Simulation summary

Compound, Space group, Theory, Result
Hf-Mo-Ir compound Hf2MoIr, "P4/mmm, #123", r²SCAN, magnitude of e²qQ/h at the Mo site 4.94 MHz; highest-frequency Mo NQR line 1.48 MHz
C10H9FN2O4, "P-1, #2", r2SCAN+rVV10, d_NN(C–H) 1.08 Å; d_NN(C–O) 1.22 Å; d_NN(O–N) 1.23 Å; d_NN(C–F) 1.34 Å; distance between nearest carbon atoms 1.38 Å; d_NN(C–N) 1.38 Å
Y-Rh-Ga compound YRh4Ga2, "Pnma, #62", r²SCAN, number of 4p electrons per gallium atom in filled states 2.1; occupied Ga 4p band center relative to the Fermi level -3.38 eV
copper molybdenum oxide CuMoO4, "P2/c, #13", r2SCAN+U, average spin moment per Cu atom including induced moments 1 μ_B
RbLiZrSe3, P21/m, r2SCAN+rVV10, mean Bader atomic volume of rubidium 28.0 Å^3; mean Bader atomic volume of lithium 3.5 Å^3; mean Bader atomic volume of zirconium 13.6 Å^3; mean Bader atomic volume of selenium 37.5 Å^3
Se2O2F2, C2, r2SCAN+rVV10, principal EFG component V_zz at the F site 19.4 ×10²¹ V/m²; η of the EFG at F 0.08
strontium cobalt manganese oxide Sr4CoMn2O9, "P1, #1", r2SCAN+U, saturation magnetisation μ_0M_s 0.056 T
PtMgTeO6, "P-31c, #163", r2SCAN shifted to the HSE06 gap, "direct optical absorption onset E_onset at 1 μm⁻¹ 4.24 eV; computed excess of the optical onset over the energy gap 0.25 eV; direct optical absorption onset E_onset at 10 μm⁻¹ 4.62 eV; direct optical absorption coefficient α at λ = 589 nm 0.00 per μm; ideal solar cell efficiency η (thickness L = 0.5 μm, direct absorption) 0.0 %"
strontium calcium telluride SrCa4Te5, "I4/mmm, #139", r2SCAN+rVV10, computed E_g^dir 1.98 eV; bandgap calculated with spin–orbit coupling (SOC) 1.64 eV
copper nickel selenide Cu4NiSe4, "I-42m, #121", r²SCAN, Fermi-level DOS projected onto Cu 3d orbitals (per eV per Cu atom) 0.31; Fermi-level DOS projected onto Ni 3d orbitals (per eV per Ni atom) 1.47; Fermi-level DOS projected onto Se 4p orbitals (per eV per Se atom) 0.58
BaScAs2O8, "C2/m, #12", r²SCAN, convex hull distance ΔE_hull 98 meV per atom; atomisation energy per atom 5.06 eV/atom; mass per unit volume 3.97 g/cm³
CsK2TcO4, I-42m, r²SCAN, magnetization M 0.0 μ_B/atom